First-principles data

| Compound | Symmetry | Case | Functional | Remark | Result |
|---|---|---|---|---|---|
| amorphous Ga-Zn oxide (Ga:Zn = 2:1) | - | Ga atom (bonded to 5 O; 3.43 Å from the defect) at interstitial H (charge +1; as a hydroxyl; nearest metals Ga at 2.2 Å, Ga at 2.4 Å, Ga at 2.6 Å, Ga at 3.1 Å and Zn at 3.3 Å) | HSE06 on r2SCAN geometries | such values missed their lab check; a learned potential made the glass | quadrupole coupling C_Q of ⁷¹Ga -8.9 MHz |
| vacancy-compensated, anion-doped Pca2₁ Hf0.5Zr0.5O2 with N on 3.12% of anion sites and 1.56% of O sites empty | - | (111)-oriented film, ε = +2% (biaxial), one Hf16Zr16O61N2 special quasirandom structure, monodomain, x1 along the long cell axis, x3 along P referenced to fluorite | r2SCAN | not checked against measurements | elastic constant C44 79 GPa; elastic constant C55 60 GPa; elastic constant C66 100 GPa |
| amorphous oxide with a metal composition of In:Ga:Zn = 3:1:2 | - | In atom (bonded to 5 O; 3.62 Å from the defect) at an O vacancy (charge +2; the missing O was bonded to 2 In and 1 Zn; nearest metals Zn at 2.2 Å, In at 2.3 Å, In at 2.4 Å, Zn at 2.7 Å and In at 3.0 Å) | HSE06 on r2SCAN geometries | such values missed their lab check, which had only other elements; a learned potential made the glass; includes a lasting rearrangement of the glass | quadrupole coupling C_Q of ¹¹⁵In -119 MHz |
| CuAu-I ordered InGaAs2 | P-4m2 | Zn on Ga's site next to a vacancy of As, an ordered alloy, in its lowest form at each charge | DD-r2SCAN | one charge would lose its carrier to a band; not checked against measurements | transition level above valence band (+2/0) -0.05 eV; pressure coefficient of the transition level's height above the valence band (+2/0) -108 meV/GPa; pressure coefficient of the transition level's depth below the conduction band (+2/0) 207 meV/GPa |